According to PBEsol on r²SCAN+rVV10 geometries, Be-doped rock-salt MgO (4 Be replacing Mg in 16 formula units) (one quasi-random supercell, film orientation: (111), biaxial strain: +2%, space group: P1, pseudocubic axes: a ≤ b ≤ c) (remark: not checked against measurements; for one orientation of the dopants) has a ⟨Z*_aa⟩ of O of -1.95 e, a site-averaged b-axis Born effective charge of oxygen of -1.95 e and an avg. O Born effective charge (BEC, cc component) of -1.94 e.
According to PBEsol on r²SCAN+rVV10 geometries, perovskite-type LaScO3 (film orientation: (111), biaxial strain: +2%, SG: P21/c, axes: pseudocubic, a ≤ b ≤ c) (remark: not checked against measurements) has a ⟨Z*_aa⟩ of O of -2.79 e, a site-averaged b-axis Born effective charge of oxygen of -2.79 e and an avg. O Born effective charge (BEC, cc component) of -2.65 e.